Computed values

| compound | symmetry | experiment | functional | result |
|---|---|---|---|---|
| NaAlTe2 | R3 | - | r2SCAN+rVV10 | computed least direct gap 2.65 eV |
| GaAsO4 | Pnma | - | HSE06 hybrid DFT | computed least direct gap 4.81 eV |
| BiGaO3 | I4/m | - | HSE06 hybrid DFT | computed least direct gap 3.28 eV |
| K2ZnO2 | Ibam | density 3.45 g/cm³ (single crystal, X-ray density) | HSE06 hybrid DFT | computed least direct gap 3.62 eV; density 3.44 g/cm³; energy above competing phases -16 meV/atom |
| Y3ScS6 | Ia-3 | - | HSE06 hybrid DFT | computed least direct gap 3.04 eV; computed band gap with spin-orbit coupling 3.02 eV |
| Cs2BaSiO4 | C2/m | - | HSE06 hybrid DFT | computed least direct gap 4.98 eV |
| NiW4S8 | P-3m1 | - | HSE06 hybrid DFT | computed least direct gap 1.65 eV; computed band gap with spin-orbit coupling 0.56 eV |
| Ba2Mg2Bi3 | C2/m | - | HSE06 hybrid DFT | computed least direct gap 0.53 eV |
| LaAu3O6 | P-3m1 | - | HSE06 hybrid DFT | computed least direct gap 3.57 eV |
| MgIn2S4 | Pnma | - | r2SCAN+rVV10 | computed least direct gap 1.83 eV |
| BaCa6O(PO4)4 | R-3m | - | HSE06 hybrid DFT | computed least direct gap 6.07 eV |
| GdAg11GaAs3Se16 | Cm | - | HSE06 hybrid DFT | computed least direct gap 0.84 eV |